Calculations on the reaction 1/2 H2(g) → H(surface) on originally adsorbate-free NiSi(010) (space group setting Pnma, shortest cell edge b) after an uptake of 10.6 H atoms/nm² (in-plane supercell area: 1.13 nm2) with r2SCAN+rVV10 (remark: not checked against measurements; a rebuilt layer, which a real surface needn't reach; the starting surface has a lower form) yield a coverage-averaged reaction energy, 0 → this coverage of -0.46 eV and an incremental reaction energy, averaged from 7.1 per nm² up to this coverage of -0.27 eV.
Calculations on a nickel dopant on a tantalum site in hexagonal TaSi$_{2}$ (tantalum silicide) [P6$_{2}$22, hexagonal] with PBEsol + defect scattering theory (remark: not checked against measurements) yield a direction-averaged residual resistivity per atomic percent in the dilute limit of 84.0 μΩ cm per at.%.
Calculations on an isolated pair of neutral Ag and Sb atoms (lowest electronic state found, head-on collision, by centre-of-mass energy) with scalar-relativistic ωB97M-V (remark: not checked against measurements) yield a minimum approach distance at an energy of 1 eV of 2.042 Å, a minimum approach distance at an energy of 3 eV of 1.929 Å, a minimum approach distance at an energy of 10 eV of 1.729 Å, a minimum approach distance at an energy of 30 eV of 1.499 Å, a minimum approach distance at an energy of 100 eV of 1.231 Å and a minimum approach distance at an energy of 300 eV of 0.978 Å.
Calculations on a cluster of 6 Cu atoms on the clean Ta termination of θ-TaN(0001) (lowest total energy among the structures sampled, no cluster-surface reaction) with r2SCAN+rVV10 (remark: this method missed its lab check; a larger cell may hold a lower, longer shape; the program warned about an electronic state; the slab's magnetism may be an artefact) yield a cluster binding energy per atom vs. separated adatoms on the surface (positive = bound) of 0.21 eV, an adatom detachment energy (one atom, final state an isolated adatom) of 0.32 eV, an E/atom above the bulk metal of -0.25 eV, a per-atom atomization energy of the supported cluster, to free atoms and the bare surface of 4.39 eV, a fragmentation energy, N → 4 + 2 atoms, both fragments adsorbed of 0.58 eV and a fragmentation energy, N → 3 + 3 atoms, both fragments adsorbed of 0.57 eV.
With HSE06 on r2SCAN geometries, we obtain for a Zn atom (bonded to 4 O; 3.04 Å from the defect) at an O vacancy (charge +2; the missing O was bonded to 1 Ga and 2 Zn; nearest metals Ga at 2.0 Å, Ga at 3.0 Å, Zn at 3.0 Å, Zn at 3.0 Å and Ga at 3.1 Å) in a-InGaZnO$_{4}$ (cooling rate 270 K/ps) (remark: such values missed their lab check; a learned potential made the glass; includes a lasting rearrangement of the glass) a ⁶⁷Zn quadrupole coupling C_Q (eQV_zz/h) of 23.1 MHz.
Calculations on monoclinic AuAl intermetallic [P2$_{1}$/m, monoclinic] (0.2 at% Al above stoichiometry, axes chosen so that β = 92°) with PBEsol + transition-state theory with r2SCAN vibrations (remark: the same calculation in r2SCAN missed its lab check on diffusion in compounds; a lower path may exist) yield a Arrhenius activation energy at 300 °C of the net-transport (not tracer) diffusivity of whole formula units (across (001)) of 1.82 eV, a log10 of the net-transport (not tracer) diffusivity of whole formula units in cm²/s at 100 °C (across (001)) of -27.0, a log10 of the net-transport (not tracer) diffusivity of whole formula units in cm²/s at 300 °C (across (001)) of -19.0 and a log10 of the net-transport (not tracer) diffusivity of whole formula units in cm²/s at 400 °C (across (001)) of -16.4.
With harmonic transition-state theory on optB88-vdW//rev-vdW-DF2, we obtain for ring opening of adsorbed cyclo[CCHCHCCHCH] to CHCHCCHCHC* on W(110) (remark: the same calculation in rev-vdW-DF2 missed its lab check on barriers) a decadic logarithm of the forward rate coefficient in s⁻¹ at 200 °C of 5.4, a decadic logarithm of the forward rate coefficient in s⁻¹ at 300 °C of 6.7, a decadic logarithm of the forward rate coefficient in s⁻¹ at 400 °C of 7.7 and a 300 °C reverse rate constant, log10(k/s⁻¹) of -6.1.
Calculations on Hf$_{0.5}$Zr$_{0.5}$O$_{2}$ in the tetragonal P42/nmc structure with Ni replacing 9.38% of the cations, charge-balanced by vacancies on 4.69% of the O sites (0 GPa, Zr$_{15}$Hf$_{14}$Ni$_{3}$O$_{61}$ quasirandom supercell, single configuration) with PBEsol (remark: the same calculation in r2SCAN+rVV10 missed its lab check; the tetragonal cell is distorted, and is tetragonal only on average) yield an energy relative to the polar orthorhombic Pca2_1 phase of -16.8 meV per formula unit.
With CCSD(T)//ωB97X-D3(BJ), we obtain for electron-impact dissociative attachment of SnHF gas forming SnH and F⁻ (remark: not checked against measurements) a reaction threshold energy from thermochemistry at 0 K of 1.60 eV.
With r2SCAN, we obtain for a fluorine interstitial in trigonal Ta$_{2}$N (tantalum nitride) [P$\bar{3}$1m, trigonal] (ground-state configuration, F adjacent to 4 Ta and 3 N) (remark: rough, from a coarse k-mesh) a relaxation volume of 8.2 Å³.
Calculations on gaseous MoMeF2⁺ (triplet, cation of: difluoro(methyl)molybdenum) with ωB97X-D3(BJ) yield a zero point energy (ZPE) of 1.066 eV, a minimum harmonic frequency ω$_{min}$ of 46 cm-1 and an ω$_{max}$ (harmonic) of 3131 cm-1.
Calculations on the reaction BuPO3H2 → C4H10O3P* + H* (by C-H scission; BuPO3H2 = butylphosphonic acid) on Ru(0001) (clean surface) (cell footprint 1.01 nm², gas pressure set to 10 Pa) with transition-state theory on r2SCAN+rVV10 (remark: this method missed its lab check on sticking probabilities; crowded by its periodic images; with estimated vibrations) yield a log10 of the pre-exponential factor for the reaction from the adsorbed state in s⁻¹ at 250 °C of 12.6 and a log10(k/s⁻¹) from the adsorbed state at 250 °C of 8.2.
With HSE06 on r2SCAN geometries, we obtain for a Ga atom (bonded to 4 O; 3.98 Å from the defect) at interstitial H (charge -1; as H on metal; nearest metals Ga at 1.6 Å, Ga at 2.1 Å, Ga at 2.9 Å, Zn at 3.1 Å and Zn at 3.2 Å) in amorphous Ga-Zn oxide (Ga:Zn = 2:1) (remark: such values missed their lab check; a learned potential made the glass; usually not the lowest form at this charge; includes a lasting rearrangement of the glass) a C_Q(⁷¹Ga) of 5.9 MHz.
Calculations on an In atom (neighbours O at 2.09, 2.14, 2.16, 2.22 and 2.24 Å; nearest metal In at 3.30 Å; 4.43 Å from the defect) at an O vacancy (charge +1; the missing O was bonded to 1 In, 1 Ga and 1 Zn; nearest metals Zn at 1.7 Å, Ga at 1.9 Å, In at 2.7 Å, Zn at 3.3 Å and Zn at 3.3 Å) in amorphous indium gallium zinc oxide with an atomic ratio of In:Ga:Zn = 5:1:6 with LAK on r2SCAN geometries (remark: a learned potential made the glass; it may ionize in a larger cell; this form is never the stable one in HSE06) yield a local s spin magnetization inside the PAW sphere of 0.003 electrons, a n$_{p}$↑ − n$_{p}$↓ within the atomic PAW sphere of 0.001 electrons and a d-orbital spin population in the atom's PAW sphere of 0.000 electrons.
With HSE06 on r2SCAN geometries, we obtain for a Ga atom (neighbours O at 1.90, 1.92, 1.95, 1.99 and 2.01 Å; nearest metal Ga at 2.83 Å; 4.2 Å from the defect) at interstitial H (charge 0; as H on metal; nearest metals Ga at 1.8 Å, Ga at 2.2 Å, Ga at 2.6 Å, Ga at 2.8 Å and Ga at 3.4 Å) in amorphous Ga2O3 (remark: a learned potential made the glass; this method's Ga and In couplings were 30 to 70% too small in two measured radicals; the isotropic part lacks core polarization; this form is never the stable one in HSE06) a Fermi contact term of the ⁶⁹Ga nucleus of 8.3 MHz, a smallest-magnitude principal value of the ⁶⁹Ga hyperfine tensor of 7.2 MHz, an intermediate-magnitude principal component of the gallium-69 hyperfine interaction of 7.2 MHz and a largest-magnitude principal value of the ⁶⁹Ga hyperfine tensor of 10.4 MHz.
With rev-vdW-DF2//r2SCAN+rVV10, we obtain for the reaction [C4H10O3P]* + Mo(CO)6 → [C4H10O3P]Mo(CO)5* + CO at a full inhibitor layer of butylphosphonic acid (bound by BuPO3H2 + OH* → PC4H10O3* + H2O; 5.4 per nm²) on a-Al$_{2}$O$_{3}$ with a surface OH coverage of 7.2 per nm² (1.11 nm² periodic slab model) (remark: not checked against measurements; one patch of a glass that a learned potential made; the reference layer relaxed to a lower form; the slab has a lower form) an overall energy change of reaction from isolated reactants to isolated products of 1.58 eV.